Calculated properties

ScBe13 (Fm-3c); DFT-r2SCAN; average atomic basin volume of scandium from Bader analysis: 11.2 Å3; average atomic basin volume of beryllium from Bader analysis: 8.8 Å3
Ti2TeS2 (P21/m); DFT-r2SCAN; CIELAB lightness L*: 66; colour parameter a*: -1; yellowness (b*): -1; chroma in the CIE L*a*b* colour space: 1
InGa2 (P63/mmc); DFT-r2SCAN; Ga 4p electron count per atom (filled states): 1.9; barycentre of the filled part of the Ga 4p band referenced to the Fermi energy: -4.13 eV
Ti4GeN3 (P63/mmc); DFT-r2SCAN; small-sphere absorption in water over the 400–700 nm range: 22 μm²/μm³; small-sphere absorption in water over the 700–1350 nm range: 3.8 μm²/μm³
C16H30CrO4P2 (P-1); r²SCAN+rVV10; elastic constant C45: 2.3 GPa; elastic constant C46: -0.2 GPa; elastic constant C56: 0.8 GPa
PbHfS3 (Pnma); DFT-r2SCAN; energy separation between the two highest valence bands: 0.00 eV
C6H8FeKN3O10 (P2/c); r²SCAN+U+rVV10; splitting between the top valence band and the next same-spin band: 0.00 eV
BaSn2S3 (Pm); r²SCAN+rVV10; hole effective mass at 3° from the c axis: 0.39 m0; hole effective mass along b: 0.48 m0; hole mass 3° off the bc-plane normal: 1.2 m0
NiPdGe (P-62m); DFT-r2SCAN; imaginary part of the interband dielectric function at 3 eV: 13; imaginary part of the interband dielectric function at 5 eV: 8.3
Ta2V2C3 (C2/m); DFT-r2SCAN; real part of the relative permittivity at 633 nm: 3.7; Im(ε) at 633 nm: 21
Ir2NbGa (I4/mmm); DFT-r2SCAN; imaginary part of the interband dielectric function at 3 eV: 28; imaginary part of the interband dielectric function at 5 eV: 13
Y2Ni3B6 (Cmmm); DFT-r2SCAN; average QTAIM charge of Y: 1.81 e; average QTAIM charge of Ni: -0.15 e; average QTAIM charge of B: -0.53 e
NiZr4(PO4)6 (Pc); r²SCAN+U; energy above the convex hull: 7 meV atom⁻¹; theoretical density: 3.32 g/cm³
Y6PdSe5 (C2/m); DFT-r2SCAN; average volume per atom: 24 Å^3/atom
Rh4PdBe5 (P4/mmm); DFT-r2SCAN; average atomic basin volume of rhodium from Bader analysis: 19.4 Å3; average atomic basin volume of palladium from Bader analysis: 18.6 Å3; average atomic basin volume of beryllium from Bader analysis: 2.1 Å3
Fe2Cr3O12 (P21/c); r²SCAN+U; electron eff. mass (19° off the (100) normal): 15 m0; electron effective mass along b: 18 m0; electron effective mass me* at 19° from c: 42 m0
Li6MoN4 (P42/nmc); DFT-HSE06; calculated bandgap: 3.8 eV
LaIrGa6 (P4/mmm); DFT-r2SCAN; average atomic basin volume of lanthanum from Bader analysis: 23.0 Å3; average atomic basin volume of iridium from Bader analysis: 23.2 Å3; average atomic basin volume of gallium from Bader analysis: 17.5 Å3
K3Ca2IrO6 (C2/m); DFT-r2SCAN; ΔHf: -2.0 eV/atom
triiron silicide (Pm-3m); DFT-r2SCAN; d(log moment)/d(log volume): 0.76; bulk modulus B: 174 GPa
Cs2TiTeSe2 (Cmcm); r²SCAN+rVV10; principal EFG component Vzz at the Cs site: 5.85 ×10²¹ V/m²; asymmetry parameter η of the Cs EFG tensor: 0.79; magnitude of CQ(Cs): 0.485 MHz; max. NQR freq. (Cs): 0.097 MHz; principal EFG component Vzz at the Ti site: 2.54 ×10²¹ V/m²; asymmetry parameter η of the Ti EFG tensor: 0.57
Y2NpO6 (P42/mnm); DFT-r2SCAN; CBM effective mass: 5.30 m0
CrNi6Ir (I4/mmm); DFT-r2SCAN; density of states at the Fermi energy including spin-orbit interaction: 1.29 per eV per atom; spin-orbit-corrected cohesive energy E_coh: 4.67 eV/atom
AgI2Br4 (P1); r²SCAN+rVV10; calculated bandgap: 0.0 eV